r2SCAN run on rhombohedral CaBiF₆ [R3̄] (remark: doubtful: the average over energy may be far from the value at the Fermi level itself, and can even change the other way) finished: electronic DOS in a window of about ±0.4 eV centered on the Fermi energy = 0.341 states/eV per atom
r2SCAN run on monoclinic TiVRh [P2/c], +3% biaxial strain in the (001) plane, other dimensions held finished: electronic DOS in a window of about ±0.4 eV centered on the Fermi energy = 1.028 states/eV per atom, E_strain = 30.91 meV/atom, direction-averaged in-plane stress σ_ip (positive for tension) = 10.71 GPa